Formula, Space group, System, Functional, Remark, Result
alpha-quartz SiO₂, No. 154, "defect pair of C incorporated on the Si sublattice and Zr incorporated on the Si sublattice, charge 0, C1 symmetry, local vibrational mode: the 2nd highest of 5, mainly a stretch of O-C, in a phonon gap", r2SCAN, "its lab check passed, but had no case like this; the structure may be metastable in r2SCAN", harmonic wavenumber 1021 cm-1; harmonic wavenumber (¹³C in place of ¹²C at the defect's C) 1004 cm-1
H/Si(110) (H-capped everywhere but the reacting site), -, "band of the bend of GeH bonded to three Si (2 modes per cell) at the reacting site before the step Cl* + H* → HCl(g) (at two bonded surface atoms (Si-Cl and Ge-H)), in-plane cell area of 1.3 nm²", PBEsol, -, harmonic wavenumber (intensity-weighted mean) 552 cm-1
β-Si3N4, P63/m, "B on Si's site next to P on Si's site, charge 0, C1 symmetry, local vibrational mode: the 3rd highest of 6, mostly of atoms other than the defect's P and B, in a phonon gap", RPBE at r2SCAN's lattice, "its lab check passed, but had no case like this", harmonic wavenumber 813 cm-1
"OH-covered monoclinic HfO₂(-111) (2.3 terminal OH nm⁻², 2.3 bridging OH nm⁻²)", -, "band of the wag of CH2 bonded to C and S (mixed with the rock of CH3 bonded to C; one mode per cell) at the reacting site after the step OH* + EtSH → SEt* + H2O, in-plane cell area of 1.3 nm²", PBEsol, such values missed their lab check in r2SCAN+rVV10; the product may have lower forms, harmonic wavenumber 1219 cm-1
4H-SiC, No. 186, "defect pair of N incorporated on the C sublattice and a H interstitial, 4H polytype, charge 0, Cs symmetry, local vibrational mode: the 2nd highest of 4", PBEsol at r2SCAN's lattice, -, harmonic wavenumber 1456 cm-1
bare AlN(10-10), -, "band of the antisymmetric N-C stretch of CH3 bonded to N (mixed with the skeletal bend at Al bonded to four N; one mode per cell) at the reacting site after the step SiMe3(NMe2) → SiMe3* + NMe2*, 0.9 nm² cell", r2SCAN+rVV10, the product may have lower forms, harmonic wavenumber 1167 cm-1; harmonic wavenumber with D in place of H 1164 cm-1
wurtzite GaN, P63mc, "vacancy of N next to interstitial H, charge 0, Cs symmetry, local vibrational mode: the 3rd highest of 3, a bend or wag of H across its bonds to Ga and Ga", r2SCAN, -, harmonic wavenumber 818 cm-1
theta-Al₂O₃, -, "defect pair of F incorporated on the O sublattice and a H interstitial, charge 0, at a 3-fold site of O, C1 symmetry, local vibrational mode: the 3rd highest of 3, a bend or wag of H across its bonds to Al and Al", PBEsol at r2SCAN's lattice, -, harmonic wavenumber 1146 cm-1